Calculated properties

formula; space group; method; remark; mixing energy relative to LuH2S2Cl and YH2S2Cl in the P21/m structure [meV/atom]
monoclinic YLuH4S4Cl2; Pm; DFT-LDA; doubtful: it includes the strain energy of another functional's geometry; 0.827